Calculated properties

Within r2SCAN meta-GGA, the (100) surface of Zr2Ta2WC5 (C2/m) (9.2 Å film) is found to have a workfunction of 4.2 eV. Br_N in wurtzite aluminium nitride (P63mc) (1 in 36) was studied in DFT-LDA, where its theoretical width of the largest electronic gap close to E_F equals 3.816 eV and its theoretical HOMO-LUMO gap equals 0.000 eV. Experiment gives undoped AlN (P63mc) a band gap of 6.28 eV. Within PET-OMat-S (machine-learned potential), Ag2MnCr2S6 (110) (C2/m) (10.1 Å film) is found to have a surface energy per unit area of 0.6 J m⁻². Zr3WN6 (Cmc21) was studied in HSE06 hybrid DFT, where its average volume per atom equals 12 Å³ per atom. Within PET-OMat-S (machine-learned potential), ScNi2Ge3 (I4/mmm) is found to have a ΔE_f of -0.5 eV per atom. Within r2SCAN meta-GGA, CaMgSb (I4/mmm) is found to have a mean density of states in a window of roughly ±0.2 eV centred on E_F of 0.209 states/eV per atom. ordered Hf0.5Ti0.5Nb2Ga3 (C2/m) was studied in DFT (PBEsol), where its polycrystalline longitudinal sound velocity equals 4.993 km s⁻¹, its transverse wave speed c_T in a polycrystalline solid equals 2.445 km s⁻¹ and its Debye characteristic temperature from elastic data equals 323.6 K. Within DFT-LDA, a (110) film of TiRuIrAl (about 11 Å thick, with Tl for the outermost Al) is found to have a mean density of states in a window of roughly ±0.2 eV centred on E_F of 0.573 states/eV per atom. Within DFT (PBEsol), the (110) surface of RhPd4Ni4 (I4/mmm) (16.8 Å film) is found to have a theoretical energy band gap of 0.0 eV. Within HISS, HfV8Mo3 (P3m1) is found to have a mean density of states in a window of roughly ±0.4 eV centred on E_F of 0.404 states/eV per atom. Within PBEsol+DMFT, Cr_Fe in alpha-bismuth iron oxide (1 in 6) is found to have a largest long-lived d-shell local moment in the paramagnetic state of 4.704 μB and an instantaneous d-shell moment (maximum over sites) of 4.733 μB. C_i^0 in TiCoAl4 (Amm2) (36-atom cell, from the pure elements) was studied in r2SCAN+rVV10, where its defect formation energy equals 1.1 eV. Within r2SCAN meta-GGA, Co3Ru3Ge2Si (P-62m) is found to have an average volume per atom of 13 Å³ per atom. Within DFT-LDA, Ta2VN3 (R32) is found to have a bulk elastic modulus of 382 GPa. CaSnTeO6 (P312) was studied in DFT (PBEsol), where its elastic tensor component C13 equals 53.69 GPa, its elastic tensor component C33 equals 105.7 GPa, its elastic tensor component C44 equals 42.88 GPa, its Poisson's ratio (Voigt–Reuss–Hill average) equals 0.285, its polycrystalline longitudinal sound velocity equals 5.680 km s⁻¹ and its transverse wave speed c_T in a polycrystalline solid equals 3.114 km s⁻¹. The (010) surface of In2Sn5 (Immm) (11.2 Å film) was studied in DFT-LDA, where its workfunction equals 4.2 eV. Within r2SCAN meta-GGA, In substituting for Ga in Ca3GaO (Pm-3m) (1 in 8) is found to have a substitutional energy of -0.3 eV. The (001) surface of Ag2S (P212121) (7.1 Å film) was studied in r2SCAN meta-GGA, where its surface energy per unit area equals 0.4 J m⁻². V_Si^0 (site 3 of 4) in Si7C5Ge2 (Imm2) (28-atom cell, from the pure elements) was studied in MACE-MPA-0 (machine-learned potential), where its defect formation energy equals 0.6 eV. Within r2SCAN+rVV10, Mn_i^0 in YMnSi (Pnma) (24-atom cell) is found to have a mean density of states in a window of roughly ±0.4 eV centred on E_F of 0.586 states/eV per atom, a near-E_F spin polarization of -7.12 %, a total spin magnetic moment of the cell of 3.988 μB and a highest spin magnetic moment among all atomic sites of 3.824 μB. ordered AlAs0.5Sb0.5 (010) (R-3m) (7.6 Å film) was studied in HSE06 hybrid DFT, where its workfunction equals 4.7 eV. Within DFT-LDA, a neutral vanadium-on-Ni antisite (next to 12 Ni) in VNi7 (Fm-3m) (32-atom cell, Ni-rich) (remark: doubtful: it includes the strain energy of another functional's geometry) is found to have a defect formation energy of -1.2 eV. BiSeCl (bismuth selenide chloride) (Pnma) was studied in rev-vdW-DF2, where its ΔE_f equals -0.7 eV per atom. V_Se^0 (site 3 of 3) in ordered HfSe1.5Te0.5 (P2/m) (24-atom cell) was studied in r2SCAN+D3(BJ)-ATM (remark: doubtful: the moment doesn't fit the electron count, so bands are partly filled on this k-mesh), where its total spin magnetic moment of the cell equals 1.703 μB and its highest spin magnetic moment among all atomic sites equals 0.210 μB.